Relaxed structures from a DFT study of Sb substituting for Si at the coincidence interface of tetragonal MoSi2(110) with Ru(0001)

They can include metastable forms and reference structures, such as a clean host or a free molecule. Learned potentials proposed many of the starting structures, and made any amorphous part.

A periodic cell (Mo42Ru76SbSi83), relaxed in r2SCAN with the first 40 atoms held:
202
Lattice="11.2827 3.9183 0 2.2264 11.755 0 -0.1415 0.4858 22.0889" pbc="T T T"
Ru 4.517 6.763 18.339
Ru 7.718 11.385 18.328
Ru 2.118 11.882 18.348
Ru 8.414 4.146 18.404
Ru 5.794 4.339 18.433
Ru 3.049 4.601 18.406
Ru 10.044 6.391 18.44
Ru 10.327 11.201 18.42
Ru 9.198 13.716 18.431
Ru 4.152 2.087 18.53
Ru 1.459 2.294 18.458
Ru 1.868 7.049 18.457
Ru 11.603 8.72 18.48
Ru 8.821 8.961 18.473
Ru 7.291 6.722 18.571
Ru 6.128 9.218 18.63
Ru 3.401 9.275 18.559
Ru 4.854 11.588 18.589
Ru 11.992 13.379 18.613
Si 0.218 2.161 20.59
Si 4.746 4.825 20.564
Si 9.343 4.796 20.554
Si 2.537 6.048 20.6
Si 4.74 10 20.601
Si 9.266 10.03 20.606
Si 9.257 12.56 20.561
Mo 2.497 3.477 20.746
Mo 4.809 7.426 20.72
Si 2.464 8.647 20.668
Si 7.117 8.63 20.689
Mo 2.495 11.251 20.725
Mo 6.958 11.342 20.727
Mo 11.532 11.267 20.733
Si 4.717 12.712 20.682
Si 4.84 2.19 20.785
Mo 7.038 3.479 20.784
Si 7.064 5.976 20.786
Mo 9.29 7.379 20.767
Si 11.446 14.008 20.783
Si 11.501 8.676 20.881
Si 3.795 6.262 0.833
Si 6.019 10.171 0.838
Si 3.751 11.463 0.843
Si 8.261 11.473 0.838
Si 1.524 2.333 0.865
Si 6.065 2.345 0.894
Si 3.781 3.638 0.855
Si 8.308 3.635 0.862
Mo 10.565 4.937 0.884
Mo 1.535 4.95 0.879
Mo 6.034 4.95 0.884
Si 8.309 6.251 0.879
Si 1.507 7.549 0.859
Si 10.522 7.543 0.914
Si 6.034 7.559 0.86
Mo 3.776 8.855 0.863
Mo 8.278 8.876 0.868
Si 10.545 10.172 0.855
Mo 6.004 12.786 0.871
Mo 10.533 12.761 0.876
Si 12.808 14.084 0.871
Si 0.392 1.672 3.116
Mo 2.655 2.989 3.129
Mo 7.175 2.986 3.132
Si 4.918 4.301 3.131
Si 9.443 4.298 3.123
Si 2.643 5.596 3.132
Si 7.151 5.593 3.123
Mo 4.903 6.906 3.129
Mo 9.419 6.907 3.137
Si 2.656 8.217 3.114
Si 7.167 8.223 3.116
Si 11.694 8.221 3.132
Si 4.885 9.511 3.115
Si 9.402 9.516 3.122
Mo 2.635 10.821 3.128
Mo 7.148 10.826 3.126
Mo 11.669 10.822 3.13
Si 4.896 12.135 3.122
Si 9.412 12.133 3.124
Si 7.127 13.43 3.125
Si 11.648 13.424 3.118
Si 1.539 2.346 5.392
Si 6.052 2.346 5.386
Si 3.766 3.639 5.397
Si 8.288 3.637 5.377
Mo 1.519 4.949 5.384
Mo 10.561 4.95 5.378
Mo 6.036 4.951 5.383
Si 3.78 6.261 5.381
Si 8.302 6.261 5.388
Si 1.502 7.553 5.38
Si 6.01 7.553 5.381
Si 10.539 7.554 5.393
Mo 3.766 8.867 5.382
Mo 8.287 8.864 5.376
Si 6.033 10.184 5.388
Si 10.554 10.181 5.389
Si 3.755 11.474 5.38
Si 8.261 11.473 5.385
Mo 6.01 12.788 5.379
Mo 10.53 12.787 5.38
Si 12.806 14.095 5.381
Mo 2.649 3.001 7.646
Mo 7.155 3 7.622
Si 9.48 4.32 7.606
Mo 4.887 6.911 7.635
Mo 9.427 6.898 7.649
Si 7.18 8.237 7.6
Si 4.9 9.523 7.648
Si 9.397 9.524 7.632
Mo 2.645 10.823 7.641
Mo 7.139 10.834 7.625
Mo 11.672 10.82 7.629
Si 7.111 13.439 7.624
Si 11.636 13.422 7.62
Si 0.418 1.69 7.668
Si 4.909 4.309 7.659
Si 2.627 5.593 7.683
Si 7.148 5.607 7.65
Si 2.644 8.21 7.654
Si 11.673 8.216 7.654
Si 4.899 12.143 7.666
Si 9.396 12.129 7.653
Si 6.044 7.613 9.737
Mo 8.282 8.896 9.836
Si 10.507 10.256 9.824
Mo 10.526 12.734 9.837
Si 8.275 13.92 9.801
Si 12.823 13.977 9.809
Mo 1.472 4.909 9.888
Mo 10.661 4.945 9.877
Mo 5.984 5.038 9.878
Si 10.456 7.626 9.925
Mo 3.79 8.858 9.866
Si 3.8 11.386 9.932
Mo 6.004 12.832 9.879
Si 1.555 2.344 10.011
Si 3.807 3.694 9.951
Si 3.729 6.29 10.027
Si 8.248 6.368 9.99
Si 6.058 10.186 10.037
Sb 8.314 3.704 10.085
Si 1.535 7.488 10.066
Si 8.219 11.438 10.08
Ru 5.566 2.86 11.978
Ru 11.433 7.024 11.986
Ru 10.268 9.523 12.049
Ru 3.63 12.489 12.035
Ru 2.879 3.045 12.056
Ru 5.958 7.507 12.146
Ru 2.118 10.231 12.099
Ru 7.201 5.066 12.248
Ru 4.418 5.274 12.177
Ru 8.738 7.283 12.155
Ru 3.231 7.718 12.215
Ru 7.512 9.844 12.183
Ru 4.818 10.027 12.168
Ru 11.772 11.89 12.195
Ru 9.138 12.093 12.226
Ru 9.877 4.862 12.311
Ru 1.762 5.553 12.282
Ru 6.385 12.195 12.266
Ru 10.595 14.231 12.307
Ru 4.205 2.097 14.241
Ru 11.574 8.691 14.237
Ru 10.39 11.115 14.242
Ru 1.483 2.311 14.251
Ru 5.771 4.357 14.286
Ru 3.004 4.545 14.268
Ru 10.054 6.473 14.265
Ru 7.304 6.672 14.261
Ru 4.567 6.844 14.252
Ru 1.829 7.079 14.345
Ru 8.837 8.907 14.27
Ru 6.09 9.112 14.25
Ru 3.381 9.33 14.279
Ru 7.654 11.367 14.332
Ru 4.901 11.596 14.271
Ru 2.192 11.791 14.255
Ru 11.98 13.437 14.281
Ru 9.121 13.687 14.276
Ru 8.458 4.146 14.35
Ru 2.899 2.988 16.348
Ru 9.904 4.87 16.295
Ru 4.45 5.234 16.281
Ru 9.103 12.091 16.285
Ru 5.593 2.783 16.377
Ru 7.167 5.123 16.39
Ru 1.71 5.476 16.377
Ru 11.47 7.126 16.376
Ru 8.726 7.338 16.357
Ru 5.985 7.551 16.389
Ru 3.272 7.771 16.359
Ru 10.26 9.576 16.38
Ru 7.506 9.772 16.364
Ru 4.795 10.01 16.372
Ru 2.08 10.223 16.387
Ru 11.783 11.865 16.353
Ru 6.317 12.279 16.38
Ru 3.608 12.479 16.351
Ru 10.645 14.293 16.38

A periodic cell (Mo42Ru76SbSi83), relaxed in r2SCAN with the first 40 atoms held:
202
Lattice="11.2827 3.9183 0 2.2264 11.755 0 -0.1415 0.4858 22.0889" pbc="T T T"
Ru 4.517 6.763 18.339
Ru 7.718 11.385 18.328
Ru 2.118 11.882 18.348
Ru 8.414 4.146 18.404
Ru 5.794 4.339 18.433
Ru 3.049 4.601 18.406
Ru 10.044 6.391 18.44
Ru 10.327 11.201 18.42
Ru 9.198 13.716 18.431
Ru 4.152 2.087 18.53
Ru 1.459 2.294 18.458
Ru 1.868 7.049 18.457
Ru 11.603 8.72 18.48
Ru 8.821 8.961 18.473
Ru 7.291 6.722 18.571
Ru 6.128 9.218 18.63
Ru 3.401 9.275 18.559
Ru 4.854 11.588 18.589
Ru 11.992 13.379 18.613
Si 0.218 2.161 20.59
Si 4.746 4.825 20.564
Si 9.343 4.796 20.554
Si 2.537 6.048 20.6
Si 4.74 10 20.601
Si 9.266 10.03 20.606
Si 9.257 12.56 20.561
Mo 2.497 3.477 20.746
Mo 4.809 7.426 20.72
Si 2.464 8.647 20.668
Si 7.117 8.63 20.689
Mo 2.495 11.251 20.725
Mo 6.958 11.342 20.727
Mo 11.532 11.267 20.733
Si 4.717 12.712 20.682
Si 4.84 2.19 20.785
Mo 7.038 3.479 20.784
Si 7.064 5.976 20.786
Mo 9.29 7.379 20.767
Si 11.446 14.008 20.783
Si 11.501 8.676 20.881
Si 3.796 6.258 0.832
Si 6.02 10.169 0.836
Si 3.752 11.46 0.844
Si 8.262 11.471 0.837
Si 1.524 2.329 0.867
Si 6.066 2.342 0.895
Si 3.782 3.634 0.856
Si 8.309 3.631 0.864
Mo 1.536 4.947 0.879
Mo 6.035 4.947 0.884
Mo 10.566 4.934 0.885
Si 8.31 6.247 0.88
Si 1.508 7.546 0.858
Si 10.523 7.539 0.914
Si 6.035 7.556 0.859
Mo 3.777 8.852 0.862
Mo 8.279 8.872 0.867
Si 10.546 10.169 0.854
Mo 6.005 12.783 0.871
Mo 10.534 12.758 0.875
Si 12.809 14.081 0.871
Si 0.392 1.663 3.124
Mo 2.657 2.982 3.131
Mo 7.178 2.98 3.134
Si 4.921 4.294 3.132
Si 9.445 4.291 3.127
Si 2.645 5.588 3.132
Si 7.154 5.586 3.123
Mo 4.906 6.899 3.127
Mo 9.421 6.9 3.136
Si 2.659 8.211 3.111
Si 7.169 8.215 3.113
Si 11.696 8.213 3.131
Si 4.89 9.506 3.108
Si 9.403 9.509 3.118
Mo 2.639 10.814 3.129
Mo 7.151 10.82 3.124
Mo 11.671 10.815 3.127
Si 4.899 12.129 3.125
Si 9.415 12.127 3.124
Si 7.13 13.424 3.128
Si 11.651 13.418 3.118
Si 1.541 2.333 5.396
Si 6.061 2.338 5.395
Si 3.77 3.626 5.397
Si 8.295 3.628 5.388
Mo 1.523 4.94 5.384
Mo 6.04 4.941 5.383
Mo 10.561 4.935 5.387
Si 3.787 6.247 5.378
Si 8.307 6.246 5.389
Si 1.504 7.542 5.369
Si 6.018 7.542 5.377
Si 10.541 7.538 5.394
Mo 3.775 8.859 5.375
Mo 8.288 8.854 5.369
Si 6.038 10.176 5.385
Si 10.553 10.168 5.378
Si 3.756 11.466 5.386
Si 8.264 11.466 5.383
Mo 6.016 12.779 5.381
Mo 10.534 12.775 5.38
Si 12.806 14.09 5.384
Mo 2.655 2.981 7.644
Mo 7.177 2.996 7.636
Mo 4.899 6.891 7.638
Mo 9.429 6.886 7.64
Si 2.682 8.222 7.59
Si 7.187 8.215 7.598
Si 4.916 9.517 7.645
Si 9.389 9.499 7.61
Mo 7.144 10.823 7.621
Mo 11.658 10.8 7.611
Si 7.127 13.428 7.64
Si 11.639 13.417 7.627
Si 0.409 1.672 7.672
Si 4.923 4.287 7.65
Si 9.446 4.293 7.672
Si 2.637 5.566 7.68
Si 7.17 5.584 7.657
Si 11.675 8.193 7.654
Mo 2.649 10.809 7.65
Si 4.902 12.135 7.67
Si 9.393 12.129 7.651
Si 6.092 7.564 9.737
Mo 8.277 8.863 9.839
Si 10.39 10.245 9.783
Mo 10.485 12.784 9.839
Si 8.324 14.008 9.82
Si 12.691 14.181 9.837
Si 3.826 3.666 9.945
Mo 1.488 4.833 9.888
Mo 10.603 4.933 9.876
Mo 6.058 4.955 9.87
Si 10.451 7.61 9.923
Mo 3.852 8.867 9.863
Si 3.804 11.377 9.934
Mo 6.013 12.833 9.883
Si 1.543 2.307 10.011
Si 3.885 6.238 10.017
Si 8.305 6.215 10.013
Si 6.075 10.172 10.036
Si 8.299 3.698 10.073
Sb 1.551 7.504 10.077
Si 8.198 11.463 10.082
Ru 5.577 2.857 12.012
Ru 11.437 7.037 11.995
Ru 10.271 9.53 12.028
Ru 3.634 12.488 12.029
Ru 2.871 3.056 12.052
Ru 8.734 7.287 12.147
Ru 5.949 7.528 12.145
Ru 2.119 10.235 12.097
Ru 7.227 5.05 12.206
Ru 4.414 5.272 12.175
Ru 7.515 9.85 12.18
Ru 4.814 10.026 12.171
Ru 9.133 12.099 12.229
Ru 10.587 14.293 12.199
Ru 9.846 4.855 12.287
Ru 1.747 5.536 12.304
Ru 3.269 7.733 12.259
Ru 11.719 11.922 12.303
Ru 6.378 12.197 12.267
Ru 4.203 2.1 14.24
Ru 1.485 2.315 14.249
Ru 7.299 6.668 14.247
Ru 11.564 8.691 14.245
Ru 6.092 9.117 14.249
Ru 2.187 11.801 14.244
Ru 8.453 4.151 14.345
Ru 5.782 4.366 14.281
Ru 3.006 4.551 14.272
Ru 10.05 6.469 14.254
Ru 4.574 6.837 14.266
Ru 8.836 8.905 14.269
Ru 3.38 9.342 14.288
Ru 10.362 11.11 14.264
Ru 7.65 11.373 14.332
Ru 4.894 11.603 14.274
Ru 11.956 13.484 14.28
Ru 9.14 13.703 14.255
Ru 1.825 7.085 14.353
Ru 2.898 2.99 16.347
Ru 9.901 4.873 16.291
Ru 4.453 5.232 16.284
Ru 9.096 12.102 16.286
Ru 5.599 2.783 16.371
Ru 7.17 5.125 16.387
Ru 1.708 5.476 16.379
Ru 11.467 7.124 16.375
Ru 8.724 7.337 16.354
Ru 5.988 7.553 16.389
Ru 3.274 7.775 16.361
Ru 10.255 9.572 16.384
Ru 7.507 9.773 16.365
Ru 4.794 10.015 16.372
Ru 2.076 10.228 16.387
Ru 11.777 11.878 16.353
Ru 6.315 12.281 16.38
Ru 3.604 12.483 16.351
Ru 10.639 14.303 16.379

A periodic cell (Mo42Ru76SbSi83), relaxed in r2SCAN with the first 40 atoms held:
202
Lattice="11.2827 3.9183 0 2.2264 11.755 0 -0.1415 0.4858 22.0889" pbc="T T T"
Ru 4.517 6.763 18.339
Ru 7.718 11.385 18.328
Ru 2.118 11.882 18.348
Ru 8.414 4.146 18.404
Ru 5.794 4.339 18.433
Ru 3.049 4.601 18.406
Ru 10.044 6.391 18.44
Ru 10.327 11.201 18.42
Ru 9.198 13.716 18.431
Ru 4.152 2.087 18.53
Ru 1.459 2.294 18.458
Ru 1.868 7.049 18.457
Ru 11.603 8.72 18.48
Ru 8.821 8.961 18.473
Ru 7.291 6.722 18.571
Ru 6.128 9.218 18.63
Ru 3.401 9.275 18.559
Ru 4.854 11.588 18.589
Ru 11.992 13.379 18.613
Si 0.218 2.161 20.59
Si 4.746 4.825 20.564
Si 9.343 4.796 20.554
Si 2.537 6.048 20.6
Si 4.74 10 20.601
Si 9.266 10.03 20.606
Si 9.257 12.56 20.561
Mo 2.497 3.477 20.746
Mo 4.809 7.426 20.72
Si 2.464 8.647 20.668
Si 7.117 8.63 20.689
Mo 2.495 11.251 20.725
Mo 6.958 11.342 20.727
Mo 11.532 11.267 20.733
Si 4.717 12.712 20.682
Si 4.84 2.19 20.785
Mo 7.038 3.479 20.784
Si 7.064 5.976 20.786
Mo 9.29 7.379 20.767
Si 11.446 14.008 20.783
Si 11.501 8.676 20.881
Si 3.79 6.261 0.831
Si 6.014 10.172 0.837
Si 3.747 11.463 0.844
Si 8.256 11.474 0.838
Si 1.518 2.332 0.865
Si 6.061 2.345 0.895
Si 3.777 3.637 0.856
Si 8.303 3.634 0.864
Mo 1.53 4.949 0.878
Mo 6.029 4.95 0.883
Mo 10.56 4.936 0.884
Si 8.304 6.25 0.879
Si 1.502 7.549 0.858
Si 10.517 7.542 0.912
Si 6.03 7.559 0.858
Mo 3.771 8.855 0.863
Mo 8.274 8.875 0.867
Si 10.54 10.172 0.854
Mo 6 12.786 0.871
Mo 10.528 12.761 0.875
Si 12.803 14.084 0.871
Si 0.38 1.669 3.123
Mo 2.646 2.988 3.13
Mo 7.167 2.986 3.134
Si 4.911 4.3 3.131
Si 9.434 4.297 3.126
Si 2.634 5.595 3.129
Si 7.143 5.592 3.123
Mo 4.896 6.906 3.127
Mo 9.409 6.906 3.135
Si 2.648 8.217 3.112
Si 7.159 8.223 3.114
Si 11.682 8.218 3.123
Si 4.877 9.511 3.114
Si 9.393 9.516 3.119
Mo 2.627 10.82 3.128
Mo 7.14 10.826 3.125
Mo 11.66 10.821 3.128
Si 4.888 12.135 3.124
Si 9.404 12.133 3.123
Si 7.119 13.43 3.127
Si 11.64 13.424 3.118
Si 1.523 2.34 5.392
Si 6.046 2.348 5.394
Si 3.755 3.633 5.393
Si 8.28 3.638 5.389
Mo 1.502 4.947 5.375
Mo 10.544 4.946 5.384
Mo 6.024 4.95 5.383
Si 3.772 6.261 5.368
Si 8.291 6.255 5.389
Si 10.523 7.548 5.392
Si 1.488 7.557 5.375
Si 6.004 7.555 5.376
Mo 3.756 8.866 5.38
Mo 8.276 8.865 5.372
Si 6.022 10.185 5.387
Si 10.538 10.18 5.382
Si 3.739 11.474 5.385
Si 8.249 11.474 5.385
Mo 6 12.79 5.382
Mo 10.518 12.784 5.379
Si 12.791 14.098 5.382
Mo 2.629 2.998 7.648
Mo 7.156 3.006 7.636
Si 4.906 4.301 7.645
Si 2.578 5.572 7.602
Mo 4.892 6.913 7.621
Mo 9.41 6.895 7.641
Si 2.628 8.23 7.645
Si 7.174 8.233 7.594
Si 11.64 8.205 7.65
Si 4.885 9.529 7.649
Si 9.378 9.522 7.632
Mo 2.623 10.829 7.638
Mo 7.127 10.835 7.623
Mo 11.653 10.824 7.63
Si 7.109 13.435 7.638
Si 11.621 13.435 7.619
Si 0.387 1.682 7.674
Si 9.428 4.301 7.675
Si 7.152 5.596 7.661
Si 4.882 12.143 7.66
Si 9.377 12.139 7.651
Si 6.104 7.611 9.739
Mo 8.268 8.885 9.841
Si 10.464 10.279 9.822
Mo 10.493 12.786 9.828
Si 8.32 14.004 9.831
Si 12.7 14.1 9.837
Si 3.831 3.565 9.922
Mo 1.392 4.893 9.886
Mo 6.055 4.948 9.878
Mo 10.589 4.924 9.882
Si 10.418 7.61 9.931
Mo 3.754 8.928 9.856
Si 3.776 11.408 9.913
Mo 5.99 12.818 9.879
Si 1.521 2.337 10.016
Si 8.291 6.215 10.015
Si 1.412 7.609 9.996
Si 6.047 10.178 10.04
Si 8.302 3.692 10.066
Sb 3.702 6.268 10.067
Si 8.2 11.46 10.069
Ru 5.601 2.851 12.037
Ru 2.89 3.06 12.04
Ru 11.445 7.041 11.994
Ru 10.285 9.518 12.031
Ru 3.644 12.492 12.023
Ru 8.74 7.28 12.144
Ru 2.136 10.232 12.094
Ru 7.238 5.036 12.215
Ru 5.97 7.513 12.159
Ru 7.52 9.844 12.184
Ru 4.818 10.019 12.174
Ru 11.772 11.897 12.183
Ru 9.15 12.095 12.216
Ru 10.599 14.282 12.194
Ru 9.859 4.851 12.292
Ru 4.485 5.233 12.296
Ru 1.762 5.538 12.3
Ru 3.233 7.771 12.277
Ru 6.391 12.192 12.26
Ru 4.206 2.096 14.239
Ru 11.579 8.691 14.247
Ru 10.394 11.114 14.235
Ru 2.195 11.8 14.244
Ru 1.488 2.312 14.253
Ru 8.469 4.142 14.346
Ru 5.81 4.349 14.311
Ru 3.001 4.54 14.285
Ru 10.056 6.469 14.256
Ru 7.309 6.664 14.252
Ru 4.579 6.859 14.283
Ru 1.823 7.084 14.345
Ru 8.842 8.904 14.264
Ru 6.097 9.115 14.254
Ru 3.384 9.348 14.303
Ru 7.663 11.372 14.325
Ru 4.905 11.603 14.268
Ru 11.964 13.455 14.254
Ru 9.156 13.692 14.254
Ru 2.902 2.984 16.35
Ru 9.908 4.872 16.292
Ru 4.459 5.229 16.289
Ru 11.782 11.874 16.349
Ru 9.108 12.095 16.279
Ru 5.605 2.772 16.375
Ru 7.182 5.126 16.392
Ru 1.709 5.48 16.384
Ru 11.471 7.124 16.375
Ru 8.728 7.338 16.355
Ru 5.995 7.554 16.393
Ru 3.269 7.776 16.366
Ru 10.261 9.577 16.379
Ru 7.513 9.775 16.362
Ru 4.8 10.016 16.377
Ru 2.073 10.226 16.382
Ru 6.321 12.279 16.378
Ru 3.61 12.481 16.35
Ru 10.647 14.295 16.377

A periodic cell (Mo42Ru76SbSi83), relaxed in r2SCAN with the first 40 atoms held:
202
Lattice="11.2827 3.9183 0 2.2264 11.755 0 -0.1415 0.4858 22.0889" pbc="T T T"
Ru 4.517 6.763 18.339
Ru 7.718 11.385 18.328
Ru 2.118 11.882 18.348
Ru 8.414 4.146 18.404
Ru 5.794 4.339 18.433
Ru 3.049 4.601 18.406
Ru 10.044 6.391 18.44
Ru 10.327 11.201 18.42
Ru 9.198 13.716 18.431
Ru 4.152 2.087 18.53
Ru 1.459 2.294 18.458
Ru 1.868 7.049 18.457
Ru 11.603 8.72 18.48
Ru 8.821 8.961 18.473
Ru 7.291 6.722 18.571
Ru 6.128 9.218 18.63
Ru 3.401 9.275 18.559
Ru 4.854 11.588 18.589
Ru 11.992 13.379 18.613
Si 0.218 2.161 20.59
Si 4.746 4.825 20.564
Si 9.343 4.796 20.554
Si 2.537 6.048 20.6
Si 4.74 10 20.601
Si 9.266 10.03 20.606
Si 9.257 12.56 20.561
Mo 2.497 3.477 20.746
Mo 4.809 7.426 20.72
Si 2.464 8.647 20.668
Si 7.117 8.63 20.689
Mo 2.495 11.251 20.725
Mo 6.958 11.342 20.727
Mo 11.532 11.267 20.733
Si 4.717 12.712 20.682
Si 4.84 2.19 20.785
Mo 7.038 3.479 20.784
Si 7.064 5.976 20.786
Mo 9.29 7.379 20.767
Si 11.446 14.008 20.783
Si 11.501 8.676 20.881
Si 3.793 6.263 0.833
Si 6.016 10.173 0.837
Si 3.749 11.465 0.843
Si 8.259 11.475 0.836
Si 1.521 2.334 0.866
Si 6.063 2.347 0.894
Si 3.78 3.64 0.856
Si 8.306 3.636 0.863
Mo 10.563 4.938 0.884
Mo 1.533 4.951 0.878
Mo 6.032 4.952 0.883
Si 8.307 6.253 0.879
Si 10.52 7.544 0.914
Si 1.505 7.55 0.859
Si 6.033 7.56 0.86
Mo 3.774 8.856 0.863
Mo 8.276 8.877 0.867
Si 10.543 10.173 0.855
Mo 6.002 12.788 0.87
Mo 10.531 12.763 0.874
Si 12.806 14.085 0.87
Si 0.386 1.674 3.122
Mo 2.651 2.993 3.129
Mo 7.171 2.99 3.132
Si 4.915 4.304 3.131
Si 9.439 4.301 3.125
Si 2.639 5.599 3.132
Si 7.147 5.596 3.123
Mo 4.899 6.909 3.128
Mo 9.415 6.91 3.136
Si 2.652 8.22 3.114
Si 7.163 8.226 3.115
Si 11.69 8.224 3.131
Si 4.881 9.514 3.114
Si 9.398 9.519 3.121
Mo 2.632 10.824 3.127
Mo 7.143 10.829 3.122
Mo 11.665 10.825 3.129
Si 4.893 12.139 3.122
Si 9.407 12.135 3.117
Si 7.124 13.435 3.124
Si 11.645 13.427 3.115
Si 1.533 2.351 5.392
Si 6.05 2.354 5.391
Si 3.761 3.644 5.395
Si 8.284 3.647 5.385
Mo 1.514 4.956 5.383
Mo 6.031 4.955 5.382
Mo 10.551 4.951 5.383
Si 3.776 6.265 5.381
Si 8.297 6.264 5.389
Si 1.499 7.557 5.382
Si 6.005 7.558 5.38
Si 10.532 7.556 5.392
Mo 3.761 8.872 5.382
Mo 8.28 8.871 5.371
Si 6.027 10.188 5.384
Si 10.548 10.183 5.387
Si 3.751 11.482 5.379
Si 8.254 11.477 5.38
Mo 6.009 12.796 5.376
Mo 10.52 12.788 5.37
Si 12.801 14.105 5.375
Mo 2.644 3.006 7.643
Mo 7.165 3.016 7.64
Mo 4.883 6.91 7.636
Mo 9.416 6.914 7.634
Si 7.175 8.238 7.598
Si 11.664 8.219 7.65
Si 4.899 9.527 7.646
Si 9.388 9.525 7.63
Mo 2.656 10.846 7.624
Mo 7.133 10.839 7.617
Mo 11.664 10.83 7.637
Si 9.375 12.134 7.641
Si 4.901 12.161 7.645
Si 11.598 13.416 7.562
Si 7.116 13.45 7.634
Si 0.401 1.701 7.665
Si 4.905 4.312 7.653
Si 9.43 4.324 7.67
Si 2.622 5.597 7.68
Si 7.148 5.608 7.655
Si 2.644 8.218 7.662
Si 6.068 7.584 9.731
Mo 8.271 8.881 9.838
Si 10.473 10.27 9.823
Mo 10.445 12.74 9.825
Si 8.315 14.006 9.811
Si 3.801 3.694 9.946
Mo 1.468 4.896 9.884
Mo 6.005 5.003 9.873
Mo 10.578 5.018 9.862
Si 10.442 7.649 9.92
Mo 3.824 8.845 9.874
Si 3.896 11.426 9.888
Mo 6.012 12.855 9.878
Sb 12.699 14.09 9.947
Si 1.536 2.342 10.009
Si 3.752 6.278 10.025
Si 8.278 6.261 9.995
Si 8.197 3.777 10.098
Si 1.537 7.401 10.083
Si 6.075 10.17 10.053
Si 8.2 11.461 10.064
Ru 5.576 2.855 12.001
Ru 11.433 7.028 11.987
Ru 10.27 9.52 12.044
Ru 3.598 12.47 11.991
Ru 2.872 3.049 12.055
Ru 8.737 7.276 12.144
Ru 5.954 7.513 12.137
Ru 7.219 5.045 12.212
Ru 4.421 5.263 12.173
Ru 3.245 7.712 12.224
Ru 7.521 9.843 12.181
Ru 4.813 10.017 12.181
Ru 11.764 11.899 12.188
Ru 9.139 12.091 12.222
Ru 10.58 14.283 12.193
Ru 9.882 4.834 12.293
Ru 1.76 5.552 12.281
Ru 2.142 10.207 12.327
Ru 6.383 12.186 12.256
Ru 4.201 2.092 14.232
Ru 7.303 6.664 14.246
Ru 11.573 8.688 14.234
Ru 10.391 11.118 14.239
Ru 1.487 2.31 14.251
Ru 8.458 4.143 14.34
Ru 5.781 4.358 14.28
Ru 3.007 4.548 14.267
Ru 10.055 6.46 14.255
Ru 4.572 6.838 14.255
Ru 1.825 7.082 14.343
Ru 8.84 8.902 14.265
Ru 6.102 9.11 14.252
Ru 3.417 9.303 14.323
Ru 7.655 11.368 14.328
Ru 4.901 11.598 14.275
Ru 2.196 11.822 14.287
Ru 11.928 13.44 14.295
Ru 9.144 13.697 14.252
Ru 2.901 2.989 16.347
Ru 9.894 4.874 16.3
Ru 4.455 5.232 16.28
Ru 9.103 12.096 16.28
Ru 5.599 2.779 16.368
Ru 7.171 5.121 16.385
Ru 1.709 5.476 16.375
Ru 11.47 7.123 16.374
Ru 8.727 7.336 16.352
Ru 5.988 7.549 16.39
Ru 3.272 7.756 16.367
Ru 10.259 9.575 16.377
Ru 7.513 9.771 16.363
Ru 4.807 10.013 16.38
Ru 2.075 10.219 16.39
Ru 11.779 11.863 16.355
Ru 6.32 12.279 16.381
Ru 3.615 12.484 16.357
Ru 10.637 14.299 16.383
